DFT results

amorphous Hf59Sc17Zr15Si9 oxide by r2SCAN+rVV10 (remark: a learned potential made the glass) => density 7.34 g/cm^3
amorphous Sb$_{32}$Si$_{13}$Te$_{55}$ by r2SCAN+rVV10 (remark: a learned potential made the glass) => density 5.29 g/cm^3
amorphous 58SiO$_2$-42CaO (mol%) by r2SCAN+rVV10 (remark: a learned potential made the glass) => density 2.74 g/cm^3
amorphous Si86Ba14 oxynitride with 57% N by r2SCAN+rVV10 (remark: a learned potential made the glass) => density 3.282 g/cm^3, modulus of elasticity 128.782 GPa, average coordination number of the cations 4.543, mean bond distance 2.016 angstrom, ΔE$_{form}$ -1.884 eV/atom
amorphous Fe59P23Si18 by r2SCAN (remark: a learned potential made the glass) => density 6.337 g/cm^3, average number of nearest neighbors per atom 10.852, mean bond distance 2.512 angstrom, ΔE$_{form}$ -0.134 eV/atom
amorphous Ge60Bi34Si6 oxide by r2SCAN+rVV10 (remark: a learned potential made the glass) => density 5.78 g/cm^3
amorphous Fe$_{49}$Co$_{30}$B$_{12}$Si$_9$ by r2SCAN (remark: a learned potential made the glass) => density 7.510 g/cm^3, average number of nearest neighbors per atom 12.305, mean bond distance 2.490 angstrom, ΔE$_{form}$ -0.029 eV/atom
amorphous 63.9Al$_2$O$_3$-27.9SiO$_2$-8.2SrO (mol%) by r2SCAN+rVV10 (remark: a learned potential made the glass) => density 3.07 g/cm^3